First-principles data

We ran LAK on r2SCAN geometries on an O atom (bonded to 3 In; 3.95 Å from the defect) at an O vacancy holding one H (charge -1; as H on metal; the missing O was bonded to 2 In and 1 Ga; nearest metals In at 1.6 Å, In at 2.0 Å, In at 2.9 Å, In at 3.5 Å and Ga at 3.5 Å) in reduced-density amorphous InGaZnO4 (ρ = 5.24 g cm⁻³) (remark: such values missed their lab check; a learned potential made the glass; metals trap two of the electrons, and in HSE06 such forms are almost never as stable as charge +1) and found that its ¹⁷O QCC (C_Q) is 3.27 MHz.